DFT results

| compound | case | theory | remark | d(Ge–H) of the new bond in the product [Å] |
|---|---|---|---|---|
| (100)-oriented Si0.5Ge0.5 with a 2×1 surface whose dimer atoms each carry one H | etch step H(g) → H (on the site's neighbour Ge), with the surface's Ge-Ge parted (the first reaction of H• near the Ge-Ge back bond of (*Ge)(*Si)GeH2; once the site has reacted with 1 H2), near the site: one Ge that starts bonded to Si at 2.39, Ge at 2.43, Ge at 2.44 and Ge at 2.45 Å, 1.22 nm² cell | r2SCAN+rVV10 | one random arrangement of the alloy | 1.57 |